First-principles data

amorphous Al2O3 (bare surface), one impact of a neutral 35 eV Ar atom, normal incidence, aimed 0.1 Å from the highest Al atom, along a line passing 0.10 Å from Al 0.5 Å below the top and 1.69 Å from O at the top, slab at 0 K, depths measured down from the host's highest atom, negative above it / r2SCAN molecular dynamics (remark: one trajectory, not a mean; a learned potential made the glass) / projectile dNN (t = 1 fs): 3.77 Å / projectile dNN (t = 6 fs): 3.20 Å / projectile dNN (t = 11 fs): 2.56 Å / projectile dNN (t = 16 fs): 1.92 Å / projectile dNN (t = 22.3 fs): 1.40 Å / projectile dNN (t = 46.6 fs): 2.70 Å
cubic Y2O3 [Ia-3, #206], N_O–N_O, charge +1, spin 1/2, about C2 symmetry, nucleus: Y with 5 O at 2.23 to 2.30 Å and 1 N at 2.46 Å, 2.46 Å from the atom with the most spin, mean of 4 alike / DD-PBE0 on HSE06 geometries / integrated spin magnetization in the atom's Voronoi volume: 0.022 electrons
Al(CH3)2Cl adsorbed on an aluminum-terminated Al3Ta(110) slab precovered with 8.6 chlorine atoms per nm², supercell area of 1.4 nm² / r2SCAN+rVV10//rev-vdW-DF2 (remark: the same calculation in rev-vdW-DF2 missed its lab check on clean surfaces; the surface itself rearranges; an adsorbed state may be short-lived; the layer has a lower arrangement that the search missed; may include a further rebuilding of the surface) / ΔE_ads (negative for stable adsorption): 0.43 eV / ΔE_ads relative to the clean surface (positive = weaker adsorption): 2.12 eV
β-ZrF4(100) with one added ZrF4 unit, ligand transfer F* + SiCl4 → Cl* + SiFCl3, which hands Cl to the added Zr atom (originally bonded to 6 F; already with 2 Cl in place of as many F), 1.54 nm² cell / r2SCAN+rVV10 / Cl-Zr separation at the saddle point (bond formed in the reaction): 2.81 Å / Si-F separation at the saddle point (bond formed in the reaction): 1.77 Å / r(Si-Cl) at the TS, bond broken: 2.22 Å / lower bound on the barrier's imaginary frequency along the reaction coordinate at the transition state: 32 cm-1
interstitial H defect in the near-interface region of an amorphous Al2O3/monolayer MoS2 stack, 1.0 Å into the amorphous Al2O3 from interface 1, bonded to 1 O at charge +1, bonded to 1 S at charge -1, Fermi level at the VBM of monolayer MoS2, against H2 molecules / HSE06+D3(BJ) (remark: one site in one model; not converged with the cell's size; not checked against measurements) / ΔEf, charge state +1: -2.31 eV
aminated m-HfO2(001) carrying 3.8 μ2-NH2 and 3.8 μ2-OH per nm², band of the rock of NH2 bonded to two Hf (2 modes per cell) at the reacting site after the step N-H* + HfCl4 → N-HfCl3* + HCl, 1.1 nm² surface cell / rev-vdW-DF2 (remark: such values missed their lab check in r2SCAN+rVV10; the product may have lower forms; less sure, as it couples to atoms that were held) / intensity-weighted band centre (harmonic): 571 cm-1
the gas-phase protolysis SnCl2 + HN(CH3)2 → Sn(N(CH3)2)Cl + HCl / ωB97X-D3(BJ) / entropy of reaction at 298 K and 1 bar: -24.9 J/(mol K) / zero-point energy difference (products minus reactants): -12.3 kJ/mol
amorphous Ga2O3 (a-Ga2O3), O atom (bonded to 3 Ga; 2.77 Å from the defect) at an O vacancy holding one H (charge -1; as H on metal; the missing O was bonded to 3 Ga; nearest metals Ga at 1.6 Å, Ga at 1.9 Å, Ga at 2.1 Å, Ga at 3.2 Å and Ga at 3.4 Å) / r2SCAN (remark: such values missed their lab check; a learned potential made the glass; metals trap two of the electrons) / electric quadrupole coupling constant C_Q of the O-17 nucleus: 6.29 MHz / EFG asymmetry parameter η: 0.29
Ta2N [P-31m, #162], Bi_Ta / RPBE on r2SCAN geometries (remark: not checked against measurements) / solution energy of Bi relative to bulk Bi and bulk Ta: 5.28 eV
wurtzite GaN, P_N–Fe_Ga, charge +1, spin 2, about C3v symmetry, nucleus: Ga with 4 N at 1.96 Å, 5.58 Å from the atom with the most spin / r2SCAN on HSE06 geometries (remark: may be spin-contaminated) / ⁶⁹Ga nuclear quadrupole coupling eQV_zz/h: 0.17 MHz / integrated spin magnetization in the atom's Voronoi volume: 0.000 electrons
one O atom on free-standing graphene with a single C vacancy whose 3 rim atoms are replaced by N, at the penetration transition state / r2SCAN+rVV10 (remark: bonds of the sheet break open) / total spin magnetic moment: 1 Bohr magnetons
amorphous oxide of In and Ga in the atomic ratio 2:1, O atom (neighbours Ga at 1.86 Å (which has 4 O), Ga at 1.89 Å (6 O), In at 2.17 Å (6 O)), defect-free quenched configuration #8, spectral broadening 1 eV, measured ZnO peak used as the energy calibration standard / r2SCAN with a full core hole (remark: such values missed their lab check; a learned potential made the glass) / O K-edge absorption onset at a cross section of 0.25 Mb: 532.57 eV / O K-edge absorption centroid position in the 528–548 eV window: 538.64 eV / position of the 1st of 2 absorption peaks at the O K edge: 534.8 eV / position of the 2nd of 2 oxygen K-edge absorption peaks: 539.1 eV
reaction Rh(CH2CHCHCH2)(Cp)* → Rh(cyclo[CCHCHCHCH])(CH2CHCHCH2)* + H* on Rh(111) / harmonic transition-state theory on optB88-vdW//rev-vdW-DF2 (remark: the same calculation in rev-vdW-DF2 missed its lab check on barriers; an adsorbate's ring lies on the surface, and has nearly left its metal) / lg(k_fwd/s⁻¹) at 200 °C: 7.6 / lg(k_fwd/s⁻¹) at 300 °C: 8.4 / lg(k_fwd/s⁻¹) at 400 °C: 9.1 / log10(k_rev/s⁻¹) at 300 °C, per site at unit coverages: 1.4
a-InGaZnO (In:Ga:Zn = 1:4:1), Ga atom (bonded to 4 O; 2.52 Å from the defect) at interstitial H (charge -1; as a hydroxyl; nearest metals Ga at 2.5 Å, In at 2.7 Å, In at 2.8 Å, In at 3.2 Å and Ga at 3.2 Å) / r2SCAN (remark: not checked against measurements; a learned potential made the glass; metals trap two of the electrons, and in HSE06 such forms are almost never as stable as charge +1; without the cell's charged background, about 0.2 eV higher per unit of positive charge; with the core hole its sign may differ) / Ga 1s BE shift (initial state only) vs. mean Ga BE of the defect-free film: -0.05 eV / change in the atom's initial-state Ga 1s binding energy on introducing the defect: -0.02 eV
a-InGaZnO (In:Ga:Zn = 2:3:1), O atom (neighbours Ga at 1.86 Å (which has 5 O), Ga at 1.92 Å (3 O), In at 2.21 Å (6 O); 2.36 Å from the defect) at an O vacancy with one H 2.9 Å away (charge -1; as H on metal; the missing O was bonded to 1 In and 2 Ga; the metals nearest to the vacant site are Ga at 1.4 Å, Ga at 1.6 Å, In at 2.2 Å, Ga at 2.8 Å and Ga at 3.5 Å) / HSE06 ΔSCF on r2SCAN geometries (remark: not checked against measurements; a learned potential made the glass; metals trap two of the electrons, and in HSE06 such forms are almost never as stable as charge +1; without the cell's charged background, about 0.2 eV higher per unit of positive charge) / O 1s chemical shift in binding energy, referenced to the average of all O sites in the defect-free film: -0.71 eV
CH3CH2I adsorbed on PF3-precovered Ir(111) with 2.9 PF3 per nm², supercell area of 1.03 nm² / rev-vdW-DF2 / sum of net atomic Bader charges over the adsorbate: 0.34 e / work function change upon adsorption, ΔΦ: -0.85 eV / maximum harmonic vibrational wavenumber of the adsorbate: 3069 cm-1